When Cs2Hg6S7 (P42nm) is calculated with hybrid DFT (HSE06), the ΔEf is -0.52 eV atom⁻¹.

We ran BLYP on Pr3Ga3Ge2O10S3 (#190) and found that its ΔEf is -2.15 eV atom⁻¹.